Calculated properties

* CaY$_{3}$ (space group P4/mmm): PBEsol heat of formation 0.1 eV per atom
* InAl5PAs5 (space group Pmm2), at 4 GPa: r2SCAN (remark: without LO-TO splitting) maximum zone-center phonon frequency (no LO-TO splitting) 439 cm^-1
* YGa$_{3}$N$_{4}$ (space group Pmm2): r2SCAN min. optical phonon freq. at Γ (imag. as negative) 113.3 cm^-1, ⟨ε$_{∞}$⟩ 6.121, orientationally averaged refractive index in the long-wavelength limit 2.474
* Ba$_{2}$CuO$_{2}$F (space group R-3m), ε$_{biax}$ = +1% in the (0001) plane: r2SCAN energy relative to the unstrained structure 0.897 meV/atom, average in-plane stress (tensile positive) 0.658 GPa
* Cd$_{2}$ScZn (space group F-43m): MS2 DOS within ~0.2 eV of E$_{F}$ 0.343 states/eV per atom, ⟨v$_{F}$⟩ 7.395 10⁵ m/s
* La$_{3}$GeTe$_{2}$ (space group P-3m1): AM05 heat of formation -1.4 eV per atom
* Ru2AlNi (space group Pmm2): r2SCAN atomic volume 13 Å³/atom
* Ti4TaCo3 (space group P4/mmm): HSE06 computed band-gap energy 0.0 eV
* WIrRh$_{2}$ (space group Cmcm): PBEsol K$_{0}$ 343 GPa
* K$_{3}$PS$_{4}$ (space group I-43m): PBEsol electron effective mass 0.71 m0
* BaAu3Ge (space group I4mm): r2SCAN+SOC heat of formation -0.6 eV per atom
* F (space group Fmmm): RS-DDH computed band-gap energy 11.2 eV
* Nb3CrC4 (space group Pm-3m), -1% biaxial strain in the (001) plane: LDA (VWN) total magnetic moment per atom 0.2 μB/atom
* CdRhNiSn (space group F-43m): MACE-MPA-0 (machine-learned potential) atomic volume 16 Å³/atom
* Cs$_{4}$KClI$_{4}$ (space group Immm): MACE-MPA-0 (machine-learned potential) heat of formation -1.7 eV per atom
* chalcopyrite CuGaTe2 (space group I-42d), +1.5% uniaxial strain along [110]: HSE06 atomic volume 28 Å³/atom
* rutile GeO2 (space group P42/mnm), +2% biaxial strain in the (110) plane: r2SCAN computed band-gap energy 1.9 eV; vs experiment: unstrained GeO2 (rutile, P42/mnm): optical gap 5.35 eV (direct-allowed transition)
* ScZrRuCu (space group P4mm): HSE06 DOS within ~0.2 eV of E$_{F}$ 0.540 states/eV per atom
* Cs$_{2}$AuAlH$_{6}$ (space group Cm), constrained to the Cs$_{2}$AuGaH$_{6}$ lattice: rev-vdW-DF2 computed min. direct gap 3.632 eV
* MgBeSn$_{2}$P$_{2}$As$_{2}$ (space group P1), ε$_{biax}$ = +2% in the (001) plane: r2SCAN computed band-gap energy 1.0 eV
* MgSn$_{2}$ (space group C2/c): HSE06 DOS within ~0.2 eV of E$_{F}$ 0.394 states/eV per atom
* La2BiO2 (space group I4/mmm), +2.25% shear strain between [001] and [100]: HSE06 min. optical phonon freq. at Γ (imag. as negative) 55.81 cm^-1
* Hg$_{5}$S$_{3}$Te$_{2}$ (space group R3m): Stillinger-Weber (force field) (remark: without LO-TO splitting) maximum zone-center phonon frequency (no LO-TO splitting) 336 cm^-1
* Ti$_{5}$MoN$_{6}$ (space group P-62m): PBEsol K$_{0}$ 293 GPa
* Ti$_{2}$CuAg$_{3}$ (space group P-6m2), ε$_{biax}$ = -0.75% in the (11-20) plane: SevenNet-l3i5 (machine-learned potential) energy relative to the unstrained structure 0.894 meV/atom, average in-plane stress (tensile positive) -1.190 GPa
* zinc metaborate (space group C2/c, No. 15): HSE06+BSE E$_{b}$ (lowest direct exciton) 0.832 eV, index of refraction at 589 nm (excitons included) 1.846; vs experiment: ZnB2O4 (phase not stated): refractive index 1.643 (at 589 nm, least principal value)
* In$_{2}$Al$_{4}$N$_{5}$P (space group P3m1), constrained to the Ga$_{2}$Al$_{4}$N$_{5}$P lattice: revTPSS DOS within ~0.4 eV of E$_{F}$ 0.063 states/eV per atom
* Au$_{3}$NbSe$_{4}$ (space group P-43m): r2SCAN harmonic mean of the directional hole effective masses 0.431 m0
* Sn2AsI (space group R-3m): r2SCAN+rVV10+SOC computed band-gap energy 0.0 eV
* RbNbO3 (space group R3m), on the lattice of KNbO3: PBEsol min. optical phonon freq. at Γ (imag. as negative) 166.0 cm^-1
* YScAl$_{4}$ (space group F-43m): r2SCAN+D3(BJ) heat of formation -0.6 eV per atom
* Ag$_{2}$CuPSe$_{4}$ (space group I-4): LAK electron effective mass 0.14 m0